Q: What does B3PW91 give for bromine incorporated on the selenium sublattice (site 1 of 2) in MgAg₂SiSSe₃ (Cm) (site fraction 1/12)?
A: The calculated max. energy gap near E_F is 1.305 eV, the calculated highest occupied to lowest unoccupied eigenvalue gap is 1.305 eV, the net magnetic moment of the simulation cell (spin only) is 1 μB and the largest on-site spin moment is 0.249 μB.

Q: What does HSE06 hybrid DFT give for the neutral cadmium vacancy (site 2 of 4) in ordered CdS₀.₇₅Te₀.₂₅ (Pm) (supercell of 32 atoms) (remark: doubtful: the moment doesn't fit the electron count, so bands are partly filled on this k-mesh)?
A: The calculated max. energy gap near E_F is 1.297 eV, the calculated highest occupied to lowest unoccupied eigenvalue gap is 0.000 eV, the net magnetic moment of the simulation cell (spin only) is 1.5 μB and the largest on-site spin moment is 0.215 μB.

Experiment gives undoped SiO2 (phase not stated) a band gap of 9.0 eV (300 K).
Task: estimate the SCAN+rVV10 result for iron incorporated on the silicon sublattice in alpha-cristobalite silicon dioxide (P4₁2₁2) (dopant: Fe, 12.5%).
Answer: calculated max. energy gap near E_F 2.467 eV and calculated highest occupied to lowest unoccupied eigenvalue gap 1.152 eV

Q: What does vdW-DF-cx give for iron incorporated on the silicon sublattice in ilmenite-type zinc metasilicate (site fraction 1/8)?
A: The calculated max. energy gap near E_F is 0.836 eV and the calculated highest occupied to lowest unoccupied eigenvalue gap is 0.100 eV.

Task: estimate the r2SCAN meta-GGA result for lead incorporated on the vanadium sublattice in CaV₂O₅ (P2₁/m) (site fraction 1/8) (remark: doubtful).
Answer: calculated max. energy gap near E_F 0.948 eV

Q: What does HISS give for ordered MgSn₀.₅Si₀.₅P₂ (I4̄)?
A: The calculated max. energy gap near E_F is 2.584 eV and the calculated highest occupied to lowest unoccupied eigenvalue gap is 2.584 eV.

Task: estimate the HSE06 hybrid DFT result for neutral antisite tellurium on the tantalum sublattice in K₃TaSeTe₃ (R3m) (supercell of 32 atoms).
Answer: calculated max. energy gap near E_F 0.985 eV, net magnetic moment of the simulation cell (spin only) 1 μB and largest on-site spin moment 0.189 μB

Task: estimate the HSE06+D3(BJ) result for a neutral Cu interstitial in GaI2 (C2/m) (24-atom cell).
Answer: calculated max. energy gap near E_F 1.030 eV and calculated highest occupied to lowest unoccupied eigenvalue gap 0.000 eV